Q: What does transition-state theory on rev-vdW-DF2//r2SCAN+rVV10 give for the reaction Ru(EtCp)2 → C14H17Ru* + H* (by C-H scission; Ru(EtCp)2 = bis(ethylcyclopentadienyl)ruthenium) at a full inhibitor layer of 1,2,4-triazole (bound by triazole → C2H2N3* + ½ H2; 5.4 per nm²) on clean copper (111) surface (at a gas pressure of 10 Pa, in a 1.48 nm² simulation cell) (remark: not checked against measurements; a lower path may exist; the inhibitors move aside, over an unknown barrier; with estimated vibrations)?
A: The activation energy of the reaction from the adsorbed state, from the local Arrhenius slope at 250 °C is 2.01 eV, the decadic logarithm of the rate coefficient in s⁻¹ for reaction out of the adsorbed state at 250 °C is -5.5, the log10 of the back-reaction rate constant in s⁻¹ at 250 °C is 6.2 and the log10 of the reactive sticking coefficient at 250 °C is -17.4.

Task: estimate the transition-state theory on optB88-vdW//r2SCAN+rVV10 result for the reaction [C4H9S]* + AlH3(NMe3) → H* + [C4H9S]AlH2(NMe3) (AlH3(NMe3) = trihydrido(trimethylamine)aluminium) at a full inhibitor layer of butanethiol (bound by BuSH → C4H9S* + ½ H2; 5.7 per nm²) on clean ruthenium (0001) surface (at a gas pressure of 10 Pa, in a 1.57 nm² simulation cell) (remark: not checked against measurements; from a constrained structure, not a true saddle; other bonds change too; the top may be a constrained point on the way into the layer; with estimated vibrations).
Answer: decadic logarithm of the rate coefficient in s⁻¹ for reaction out of the adsorbed state at 250 °C -11.6